First-principles data

| Compound | Case | Functional | Remark | C_Q (e²qQ/h) of ¹⁷O [MHz] |
|---|---|---|---|---|
| low-density amorphous InGaZnO4 (5.53 g/cm³) | O atom (bonded to 2 In, 1 Ga and 1 Zn; 2.84 Å from the defect) at an O vacancy holding two H (charge +2; as one H on metal and a hydroxyl; the missing O was bonded to 1 In, 1 Ga and 1 Zn; nearest metals Zn at 1.9 Å, In at 2.1 Å, Ga at 2.7 Å, Zn at 3.4 Å and Zn at 3.4 Å) | HSE06 on r2SCAN geometries | such values missed their lab check; a learned potential made the glass; the sign means little, as η is near 1 | 2.88 |